Computed values

crystal; symmetry; case; method; remark; isotropic ¹³C hyperfine coupling constant [MHz]; axial component b of the carbon-13 hyperfine tensor (A∥ = a + 2b) [MHz]
C; Fd-3m; Au on C's site, charge +1, spin 1, about C3v symmetry, nucleus: C with 4 C at 1.54 to 1.57 Å, 2.95 Å from the atom with the most spin, mean of 3 alike; r2SCAN on HSE06 geometries; in a test radical the isotropic part was over 25% off the all-electron value; 7.92; -0.57